When a neutral missing Y atom (site 2 of 2) in Y2Au2Sn (#136) (40-site supercell) is calculated with DFT-HSE06 (remark: doubtful: a label or description may not fit the structure that was computed), the density of states N(E) averaged over approximately EF ± 0.4 eV is 0.405 states/eV per atom.
When Pd substituting for Rh (8-fold site) in ScRh4Ga3 (R-3m) (1 in 16) is calculated with DFT-HSE06, the density of states N(E) averaged over approximately EF ± 0.4 eV is 0.251 states/eV per atom.
When a neutral missing Ta atom (site 1 of 2) in Ta2WMoSe8 (#1) (24-site supercell) is calculated with rVV10, the density of states N(E) averaged over approximately EF ± 0.4 eV is 0.467 states/eV per atom.
When pentatitanium trisilicide (Ti5Si3) (#140) is calculated with DFT-r2SCAN, the density of states N(E) averaged over approximately EF ± 0.4 eV is 1.000 states/eV per atom.